r2SCAN+rVV10 gives the (110) surface of BaAu2Zn2 [I4/mmm] a work function of 3.3 eV.

DFT (r2SCAN) predicts that the (021) surface of ScNiCu [Cmcm] (no spin) has a work function of 3.4 eV.

r2SCAN+rVV10 gives fcc Pb (211) a work function of 3.8 eV. When Pb (Fm-3m) is measured, the work function is 4.14 eV (photoelectric).

DFT (r2SCAN) predicts that LaCuSn (10-13) [P6₃/mmc] has a work function of 3.1 eV.

DFT (r2SCAN) predicts that the (121) surface of Ta2B [I4/m] has a work function of 4.4 eV.

DFT (r2SCAN) gives ZrPd₅Si (113) [P4/mmm] a work function of 4.8 eV.

r2SCAN+rVV10 predicts that the (010) surface of ThNbGe2 [Pnma] has a work function of 3.6 eV.

DFT (r2SCAN) predicts that Ni₂HfSb (10-12) [P6₃/mmc] (spin-unpolarized) has a work function of 4.0 eV.

RPBE predicts that Pd₃B (021) [Pnma] has a work function of 4.6 eV.

DFT (r2SCAN) gives Cu₇Ag (013) [Pmmm] a work function of 4.7 eV.

DFT (r2SCAN) gives the (01-12) surface of Fe3Si2 [R-3m] a work function of 4.6 eV.

DFT (r2SCAN) gives KPt₃Ga₂ (30-31) [P6/mmm] a work function of 3.8 eV.

DFT (r2SCAN) predicts that Zr₉O₂N₄ (310) [C2/m] has a work function of 2.8 eV.

DFT (r2SCAN) predicts that the (100) surface of Ru2O5 [C2/c] has a work function of 6.7 eV.

DFT (r2SCAN) predicts that the (211) surface of L12 Pt3Sn [Pm-3m] has a work function of 5.0 eV.

r2SCAN+rVV10 gives Ta₃Ru₅B₂ (311) [P4/mbm] a work function of 4.6 eV.